| Formula | System | Method | Remark | Result |
|---|---|---|---|---|
| low-density amorphous structure of InGaZnO4 at 4.75 grams per cubic centimetre | O atom (bonded to 1 In, 1 Ga and 1 Zn; 3.77 Å from the defect) at interstitial H (charge -1; as a hydroxyl; nearest metals Ga at 2.3 Å, Zn at 2.5 Å, Ga at 2.7 Å, Ga at 2.8 Å and Zn at 3.0 Å) | LAK on r²SCAN geometries | such values missed their lab check; a learned potential made the glass; it may ionize in a larger cell; metals trap two of the electrons, and in HSE06 such forms are almost never as stable as charge +1; includes a lasting rearrangement of the glass | oxygen-17 quadrupolar coupling C_Q 5.70 MHz |
| amorphous mixed oxide of indium, gallium and zinc in the atomic proportions 2:1:1 | O atom (bonded to 3 In; 3.56 Å from the defect) at an O vacancy holding one H (charge -1; as H on metal; the missing O was bonded to 2 In and 2 Zn; nearest metals Zn at 1.5 Å, In at 2.1 Å, In at 2.2 Å, Zn at 2.4 Å and In at 3.4 Å) | HSE06 on r²SCAN geometries | such values missed their lab check; a learned potential made the glass; it may ionize in a larger cell; metals trap two of the electrons, and in HSE06 such forms are almost never as stable as charge +1 | oxygen-17 quadrupolar coupling C_Q 3.43 MHz |
| amorphous In-Ga-Zn oxide (In:Ga:Zn = 2:2:1) | O atom (bonded to 1 In and 2 Ga at 1.80 to 2.19 Å), defect-free, quenched sample 5 | r²SCAN | such values missed their lab check; a learned potential made the glass | oxygen-17 quadrupolar coupling C_Q 5.11 MHz; asymmetry parameter η of the electric field gradient tensor 0.64 |
| amorphous mixed oxide of indium, gallium and zinc in the atomic proportions 10:1:1 | O atom (bonded to 3 In and 1 Ga; to 3 In without the defect; 2.63 Å from the defect) at interstitial H (charge -1; as H on metal; nearest metals In at 1.8 Å, In at 2.1 Å, In at 2.8 Å, In at 2.8 Å and In at 2.8 Å) | LAK on r²SCAN geometries | such values missed their lab check; a learned potential made the glass; usually not the lowest form at this charge | oxygen-17 quadrupolar coupling C_Q -1.72 MHz |
| amorphous In-Zn-O with In:Zn = 1:1 | O atom (bonded to 3 In and 1 Zn; 3.03 Å from the defect) at interstitial H (charge +1; as a hydroxyl; nearest metals Zn at 2.4 Å, In at 2.5 Å, Zn at 2.6 Å, In at 2.7 Å and Zn at 2.7 Å) | r²SCAN | such values missed their lab check; a learned potential made the glass; includes a lasting rearrangement of the glass; the sign means little, as η is near 1 | oxygen-17 quadrupolar coupling C_Q 2.91 MHz; asymmetry parameter η of the electric field gradient tensor 0.98 |
| amorphous In-Ga-Zn oxide (In:Ga:Zn = 5:1:3) | O atom (of a hydroxyl; neighbours In at 2.21 Å (which has 6 O), In at 2.25 Å (5 O), In at 2.37 Å (6 O); H at 1.000 Å; 1.0 Å from the defect) at interstitial H (charge +1; as a hydroxyl; nearest metals Zn at 2.3 Å, In at 2.6 Å, In at 2.7 Å, In at 2.8 Å and In at 2.9 Å) | LAK on r²SCAN geometries | such values missed their lab check; a learned potential made the glass | oxygen-17 quadrupolar coupling C_Q -4.28 MHz; asymmetry parameter η of the electric field gradient tensor 0.25 |
| amorphous mixed oxide of indium, gallium and zinc in the atomic proportions 1:3:2 | O atom (bonded to 1 Ga and 2 Zn at 1.83 to 1.96 Å), non-defective cell, melt-quench realization 2 | r²SCAN | such values missed their lab check; a learned potential made the glass | oxygen-17 quadrupolar coupling C_Q 5.06 MHz; asymmetry parameter η of the electric field gradient tensor 0.86 |
| Ga2O3 in the amorphous state | O atom (bonded to 3 Ga at 1.87 to 2.02 Å), non-defective cell, melt-quench realization 1 | r²SCAN with semicore states | such values missed their lab check; a learned potential made the glass | oxygen-17 quadrupolar coupling C_Q 4.35 MHz |